At the PBEsol level, Zn at the Al position (Zn_Al) in Ti6Al2N (P-3m1) (1 out of 6) shows a substitutional energy of 0.62 eV.
According to PBEsol, a slab model of the (10-11) surface of VSn (thickness: approx. 8 Å) has a lattice parameter a of 5.396 angstrom, a lattice parameter b of 13.09 angstrom, an average nearest-neighbor distance ⟨dNN⟩ of 2.574 angstrom and a z_max − z_min of the atomic positions of 6.889 angstrom.
At the r²SCAN level, a neutral O interstitial in Ag2AuGaF6 (C2/m) (30-atom cell) shows a theoretical widest band gap in the vicinity of the Fermi level of 0.646 eV and a theoretical HOMO-LUMO gap of 0.646 eV.
According to r2SCAN+D3(BJ), a neutral As vacancy (site 3 of 3) in InGa6P4As3 (Cm) (42-atom cell, from the pure elements) (remark: doubtful) has an energy of formation of 3.86 eV.
According to HSE06+D3, Te at the I position (Te_I) in calcium diiodide (CaI2) (R-3m) (1 out of 24) (remark: doubtful: differences from other cells or methods may come from unequal k-meshes, smearings or other settings) has a largest atomic spin magnetic moment of 0.555 μ_B.
At the r2SCAN+SOC level, Sn at the Mo position (Sn_Mo) in rhombohedral molybdenum diboride (1 out of 8) shows an electronic DOS in a window of about ±0.4 eV centered on the Fermi energy of 0.241 states/eV per atom.
At the r²SCAN level, the (11-20) surface of CdInSbS (R3m) (11.0 Å film) shows an electron affinity of 3.96 eV.
According to v2-sregTM, the (001) surface plane of TiTaO4 (P2/c) (5.0 Å thin film) has a total magnetic moment per atom of 0.17 μB/atom.
At the PBEsol level, Rb at the Ba position (Rb_Ba) in BaCu4O4 (P4/nbm) (1 out of 4) shows an electronic DOS in a window of about ±0.4 eV centered on the Fermi energy of 0.803 states/eV per atom, a spin polarisation near the Fermi level of -31.98 %, a total spin magnetic moment of the cell of 8.668 μ_B and a largest atomic spin magnetic moment of 0.340 μ_B.
At the r2SCAN+D3(BJ) level, WVO4 (I41md) shows an electronic DOS in a window of about ±0.4 eV centered on the Fermi energy of 0.351 states/eV per atom.
At the PBEsol level, Zr4CoAg3 (P4/mmm) shows an electronic DOS in a window of about ±0.4 eV centered on the Fermi energy of 0.998 states/eV per atom, a spin polarisation near the Fermi level of 1.20 % and a largest atomic spin magnetic moment of 0.726 μ_B.
At the DD-r2SCANH level, a neutral Be vacancy defect (Vac_Be) in Be2Cl3I (Cm) (36-atom supercell) shows a theoretical HOMO-LUMO gap of 4.706 eV.
According to HSE06, Mg2Hg3Te3SSe (C2221) has an E_f of -0.62 eV atom⁻¹.
At the PBEsol level, the (10-11) surface plane of Au2AgZn4 (R-3m) (11.1 Å thin film) shows a surface energy per unit area of 1.15 J/m2.
At the optB88-vdW level, Cd at the Cu position (Cd_Cu) in chalcopyrite copper indium ditelluride (1 out of 8) (remark: doubtful: it includes the strain energy of another functional's geometry) shows a substitutional energy of -0.11 eV.
At the PBEsol level, the (10-10) surface plane of MgCu5 (R32) (3.9 Å thin film) shows a surface energy per unit area of 1.61 J/m2.
According to PBEsol, vanadium at the Pd position in pyrite-type palladium dinitride (1 out of 16) (remark: doubtful) has a substitutional energy of -1.17 eV.
According to PBEsol, a slab model of the (111) surface of YbTl3 (thickness ≈ 8 Å, In substituted for the outermost Tl) has an average nearest-neighbor distance ⟨dNN⟩ of 3.280 angstrom, a z_max − z_min of the atomic positions of 5.412 angstrom and a substituent–host nearest-neighbor distance in the film of 3.309 angstrom.
At the r2SCAN+rVV10 level, ScPt5Ge (P4/mmm) shows an electronic DOS in a window of about ±0.4 eV centered on the Fermi energy of 0.354 states/eV per atom.
According to r²SCAN, a neutral H vacancy defect (Vac_H) in rubidium hydrogen sulfide (RbHS) (P21/m) (36-atom supercell) has a total spin magnetic moment of the cell of 0.999 μ_B.
According to HISS, Te substituting for Se in Cd6S5Se (P2/m) (1 in 4) has a theoretical widest band gap in the vicinity of the Fermi level of 0.960 eV and a theoretical HOMO-LUMO gap of 0.960 eV.
At the SevenNet-l3i5 (machine-learned potential) level, Ba2Mg2P2O (I4/mmm) shows a mean atomic volume of 23.0 Å3/atom.
At the r²SCAN level, Sn2Zr3Se8 (C2/m) shows a hole conductivity effective mass (directional harmonic mean) of 0.444 mₑ.
At the r²SCAN level, Bi4Se3O4 (Amm2) shows a lattice parameter a of 8.361 angstrom, a lattice parameter b of 11.78 angstrom and a lattice parameter c of 13.30 angstrom.